Simulation summary

r2SCAN run on Ca4Cu3In (Pmm2) finished: mean Bader charge (Ca) = 1.31 e, mean Bader charge (Cu) = -1.29 e, mean Bader charge (In) = -1.35 e
r2SCAN run on Sc2MgIn2 (P4/mbm) finished: mean Bader charge (Sc) = 1.41 e, mean Bader charge (Mg) = 1.26 e, mean Bader charge (In) = -2.04 e
r2SCAN run on Y2Co2Ga (Immm) finished: mean Bader charge (Y) = 1.52 e, mean Bader charge (Co) = -1.07 e, mean Bader charge (Ga) = -0.90 e
r2SCAN+U run on Cu2CoSiO5 (C2/m) finished: mean Bader charge (Cu) = 1.20 e, mean Bader charge (Co) = 1.42 e, mean Bader charge (Si) = 3.30 e, mean Bader charge (O) = -1.42 e